Simulation summary

The etch step (*O)3Si(SH) + H2O(g) → (*O)2Si(OH)(SH) + *OH (H2O breaking the Si-O back bond) on (101) surface of α-cristobalite SiO2 with a single-silanol density of 4.9 nm⁻² (lateral cell size: 1.63 nm²) was studied in transition-state theory on r2SCAN+rVV10 (remark: this method missed its lab check on barriers), where its log10 of the rate constant of crossing the barrier in s⁻¹ (from the adsorbed state, 25 °C) equals -19.5, its log10 of the rate constant of crossing the barrier in s⁻¹ (from the adsorbed state, 250 °C) equals -5.9 and its log10 of the rate constant of crossing the barrier in s⁻¹ (from the adsorbed state, 600 °C) equals 1.3.